Computed values

InAuAs2 (space group P2/m); HSE03; density of states within about 0.2 eV of the Fermi level: 0.321 states/eV per atom
B₆P₂AsSb₃ (space group No. 156); PET-OMat-S (machine-learned potential); elastic constant C44: 84.55 GPa; Poisson's ratio (Hill average): 0.173; Vickers hardness (empirical estimate): 14.76 GPa; longitudinal speed of sound in a polycrystal: 6.972 km/s; transverse speed of sound in a polycrystal: 4.385 km/s; elastic Debye temperature: 577.2 K
LuSc2Ga2N5 (space group R-3m); r2SCAN meta-GGA (remark: without LO-TO splitting); highest zone-center phonon frequency: 665 cm⁻¹
Ca₂PdSn₃ (space group No. 8); r²SCAN+SOC; density of states within about 0.2 eV of the Fermi level: 0.372 states/eV per atom
ordered K₀.₅Na₀.₅CuBr₂ (space group No. 23); vdW-DF3-opt2; mean electron effective mass: 0.60 electron masses
MgLa₂HfO₆ (space group No. 146); HSE06 hybrid DFT; calculated band gap: 6.36 eV
MgCd₂Se₃ (space group No. 186); ωB97X; calculated band gap: 6.25 eV
ordered CsMn₂Se₁.₅S₀.₅ (space group No. 38); SevenNet-l3i5 (machine-learned potential) (remark: not the ground state; doubtful: it relaxed to a cell whose proportions differ from the given one's by over 8%); lowest optical phonon at the zone centre (negative if imaginary): 25.96 cm⁻¹
BaPt₂Ni (space group No. 166); HSE06 hybrid DFT; volume: 23.1 Å³ per atom
CaGeF₆ (space group No. 225); DFT (PBEsol) (remark: without LO-TO splitting); highest zone-center phonon frequency: 648 cm⁻¹
LaAg₃Ga (space group No. 107); HSE06 hybrid DFT; calculated band gap: 0.00 eV
CaZr₂Ir₂ (space group No. 139); r²SCAN+rVV10; formation energy: -0.73 eV per atom
K₃Rh₃TeSe₅ (space group No. 8); DFT (PBEsol); transverse speed of sound in a polycrystal: 2.244 km/s; elastic Debye temperature: 261.2 K
ordered Cd₀.₅Zn₀.₅SiAs₂ (space group No. 82), +2% biaxial (100) strain at constant perpendicular cell length; DFT (PBEsol); calculated band gap: 0.59 eV
Hf₂CuIn (space group No. 123); rSCAN; formation energy: -0.15 eV per atom
Sn₃SbO₄F₃ (space group No. 146); DFT-LDA; hole mass (harmonic mean over directions): 1.721 m_e
Fr₄BiAsP₄ (space group No. 42); r2SCAN meta-GGA; lattice constant a: 10.13 Å; lattice constant b: 10.63 Å; lattice constant c: 15.53 Å; density: 5.164 g/cm³; mean distance to the nearest neighbour: 2.859 Å
Ga₄Se₃S₂ (space group No. 12); r2SCAN meta-GGA; volume: 20.3 Å³ per atom
NbCoSi (space group No. 216); DFT (PBEsol); volume: 14.4 Å³ per atom
LiSO₃F (space group No. 12), (001)-plane biaxial strain: +0.75%; HSE06+D3(BJ); calculated smallest direct gap: 8.168 eV; energy relative to the unstrained cell: 0.240 meV/atom; mean in-plane stress, positive in tension: 0.415 GPa
Ta3TiVN5 (space group P3m1); DFT (PBEsol); bulk modulus: 336 GPa
LiYSn₂ (space group No. 139); optB88-vdW (remark: doubtful: it includes the strain energy of another functional's geometry); formation energy: -0.48 eV per atom
MgTi₄AlC₂ (space group No. 187); DFT (PBEsol); density of states within about 0.2 eV of the Fermi level: 0.618 states/eV per atom; shear modulus (Hill average): 44.09 GPa; Young's modulus (Hill average): 117.8 GPa; elastic constant C11: 273.0 GPa; elastic constant C12: 73.35 GPa; elastic constant C13: 43.03 GPa
Na₃Ag₃Sb₂ (space group No. 166); r2SCAN meta-GGA; lattice constant a: 5.704 Å; lattice constant c: 22.01 Å; density: 5.110 g/cm³; mean distance to the nearest neighbour: 2.965 Å